First-principles data

Task: estimate the MS2 result for NbTiSb (space group I4/mmm, tetragonal).
Answer: density of states within about 0.2 eV of the Fermi level 0.687 states/eV per atom

Task: estimate the LDA result for InCa3O (space group Pm-3m, cubic).
Answer: density of states within about 0.2 eV of the Fermi level 0.742 states/eV per atom

Task: estimate the BLYP result for Al2ZnAgLa (space group Imm2, orthorhombic).
Answer: density of states within about 0.2 eV of the Fermi level 0.481 states/eV per atom

Q: What does LDA give for Pd3Ir3GeSi2 (space group P-6) (on the lattice of Pd3Ni3GeSi2)?
A: The density of states within about 0.2 eV of the Fermi level is 0.600 states/eV per atom.

Q: What does LDA give for TiAgIn (space group P63/mmc)?
A: The density of states within about 0.2 eV of the Fermi level is 0.921 states/eV per atom.

Q: What does LDA give for Al4Ni2ScLa (space group Amm2, orthorhombic)?
A: The density of states within about 0.2 eV of the Fermi level is 0.638 states/eV per atom.

Task: estimate the r²SCAN result for CdPd5 (space group P4/mmm, tetragonal).
Answer: density of states within about 0.2 eV of the Fermi level 1.283 states/eV per atom

Q: What does PBEsol+SOC give for InPt2Sc (space group P4/mmm, tetragonal)?
A: The density of states within about 0.2 eV of the Fermi level is 0.449 states/eV per atom.

Q: What does HSE06 give for Cu2LaSrAs2 (space group P-3m1, trigonal)?
A: The density of states within about 0.2 eV of the Fermi level is 0.300 states/eV per atom.

Task: estimate the HSE12+SOC result for ZnAuSrBa (space group R3m, rhombohedral).
Answer: density of states within about 0.2 eV of the Fermi level 0.689 states/eV per atom and mean Fermi velocity 4.699 10⁵ m/s

Q: What does HSE06 give for In2Ni (space group Fm-3m, cubic)?
A: The density of states within about 0.2 eV of the Fermi level is 0.348 states/eV per atom, the mean Fermi velocity is 12.44 10⁵ m/s, the shear modulus (Hill average) is 38.35 GPa, the Young's modulus (Hill average) is 100.7 GPa, the elastic constant C11 is 150.1 GPa and the elastic constant C12 is 59.60 GPa.

Q: What does r²SCAN give for Pd3Pt3Ge2Si (space group P-6, hexagonal)?
A: The density of states within about 0.2 eV of the Fermi level is 0.190 states/eV per atom.